the reaction Ir(CH2CHCH2)(CO)3* → Ir(CH2CHCH2)(CO)2* + CO* on Ir(211) precovered with 2.2 CH2CHCH2 per nm², 1.82 nm² cell by r2SCAN+rVV10//rev-vdW-DF2 (remark: the same calculation in rev-vdW-DF2 missed its lab check on clean surfaces' barriers) => transition-state energy referenced to the vapor-phase reactant -3.79 eV